Computed values

At the DFT (r2SCAN) level, an In atom (neighbours O at 2.02, 2.03, 2.04 and 2.06 Å; nearest metal In at 3.14 Å; 2.27 Å from the defect) at an O vacancy (charge +2; the missing O was bonded to 2 In, 1 Ga and 1 Zn; nearest metals In at 2.3 Å, Zn at 2.5 Å, In at 3.0 Å, Ga at 3.3 Å and Ga at 3.4 Å) in amorphous InGaZnO4 generated with a cooling rate of 270 K/ps (remark: not checked against measurements; a learned potential made the glass; includes a lasting rearrangement of the glass; without the cell's charged background, about 0.2 eV higher per unit of positive charge; with the core hole its sign may differ) shows an initial-state In 1s binding-energy shift (relative to its element's mean in the defect-free film) of 0.61 eV and an initial-state In 1s binding-energy shift (relative to the same atom without the defect) of 0.57 eV. At the PBEsol ΔSCF on r2SCAN+rVV10 geometries level, a surface O atom (bonded to 3 Hf, and to Hf of the adsorbate; 1.1 Å below the adsorbate-free surface's top heavy atom) beside the adsorbed product of the step O-HfBr3* + H2O → O-HfBr2(OH)* + HBr (earlier: HfBr4 binds at O-H and loses Br as HBr) on hydroxylated monoclinic HfO2(-111), with 2.3 terminal OH and 2.3 bridging OH per nm² (coverage 0.76 per nm²) (remark: its lab check passed, but had no case like this; the product may have lower forms) shows a core-level O 1s binding energy (from the vacuum level of the adsorbate-free surface, calibrated to one measured line) of 535.63 eV and a core-level O 1s binding-energy shift (relative to the substrate's own line) of 0.28 eV. At the CCSD(T)//ωB97X-D3(BJ) level, dissociative electron attachment to gas-phase ZrCl3Br yielding Br⁻ and ZrCl3 (remark: not checked against measurements) shows a thermochemical threshold energy at 0 K of 0.94 eV. According to r2SCAN-D4/SMD//B3LYP-D4, the aqueous cleavage of the Ga-O bond of Ga(OH)2(H2O)-OIn(OH)2(H2O) (a cluster model of an oxide of In, Ga, Zn or Sn, such as IGZO or ITO) by HF2⁻ (3 additional explicit waters, etchant concentration 1 mol/L, via initial coordination of the entering group to the metal) (remark: this method missed its lab check; rough, as its top isn't a saddle; the metal has fewer neighbors than in many solids, so may react far more easily than its film; the metal may hold too few waters; ωB97M-V's barriers on metals are below measured ones; forms with a further bridge, which can be much lower, were left out) has a Gibbs energy barrier at 25 °C (largest rise from the reactants or any minimum reached first) of 22.6 kJ/mol and a log10 of the Eyring rate per bond in s⁻¹ (25 °C, 1 mol/L of etchant) of 8.8. According to DFT-LDA, wurtzite Al0.75Sc0.25N with In on 2.08% of the cation sites (stress-free, one quasi-random Al35Sc12InN48 cell) (remark: the same calculation in HSE06 missed its lab check) has a calculated band gap (counting any defect levels) of 3.46 eV. According to rev-vdW-DF2 on r2SCAN+rVV10 geometries, one NH3 molecule in a-SiCN:H (21 at.% H, Si46N32C26H28) (remark: not checked against measurements; the glass is a bond-switching model; for the intact gas, which may also react with the glass; in some cells counted from a lower form of the glass) has a solution energy at the lowest site (from the free gas, negative if bound, median over 5 cells) of -0.54 eV. At the DD-PBE0 on HSE06 geometries level, O on C's site next to a vacancy of Si in 3C-SiC (space group F-43m) (3C polytype, charge 0, spin 1, about C3v symmetry, nucleus: Si with 4 C at 1.88 to 1.89 Å, 4.65 Å from the atom with the most spin, mean of 3 alike) (remark: the isotropic part lacks core polarization) shows an isotropic ²⁹Si hyperfine coupling a of -1.45 MHz and an axial ²⁹Si hyperfine coupling b (A∥ = a + 2b) of -0.35 MHz. According to optB88-vdW//r2SCAN+rVV10, the reaction [C2H6N]* + Mo(C6H6)2 → [C2H6N]Mo(C6H6)* + C6H6 at a full inhibitor layer of bis(dimethylamino)dimethylsilane (bound by SiMe2(NMe2)2 → SiC4H12N* + C2H6N*; 1.1 per nm²) on clean (100)-oriented TiN surface (A = 1.78 nm² per cell) (remark: not checked against measurements; from a constrained structure, not a true saddle; its electronic state is in doubt; the true top may be higher) has an activation barrier (from the adsorbed state) of 2.08 eV. At the r2SCAN+rVV10 with PBEsol's Born charges and ε∞ level, perovskite SrSnO3 ((111) film at -2% biaxial strain, space group P21/c, pseudocubic axes a ≤ b ≤ c, single domain at 0 K and fixed strain) (remark: not checked against measurements) shows a permittivity between fields of ±1 MV/cm (normal to the film) of 15.9, a polarization induced by 1 MV/cm (normal to the film) of 1.32 μC/cm² and an energy density stored at 1 MV/cm (normal to the film) of 0.66 J/cm³. At the ωB97M-V//ωB97X-D3(BJ) level, the gas-phase dissociation BMeBr⁺ → BBr + CH3⁺ (remark: not checked against measurements) shows a dissociation energy at 0 K of 6.05 eV. At the ωB97X-D3(BJ) level, gaseous Al(NH3)⁺ (singlet, cation of: amminealuminium) shows a Al-N distance of 2.164 Å. According to LAK + Landauer transport, interstitial C at the asymmetric 104° grain boundary (2 -3 5)/(-1 0 -1) in MnP-type NiSi (site ranked 2 of 147 from the most stable by a learned potential, 0.79 solute atoms per nm²) (remark: the same calculation in r2SCAN missed its lab check on pure metals' clean boundaries; may depend on the cell's size; may not be converged) has a specific resistance added to the clean boundary's of 0.56 fΩ m², a specific resistance of 2.57 fΩ m², a mean electron reflection probability (incident from the (2 -3 5) grain) of 59.0 %, a mean electron reflection probability (incident from the (-1 0 -1) grain) of 61.8 % and a Landauer conductance per area of 0.2355 ×10¹⁵ S/m².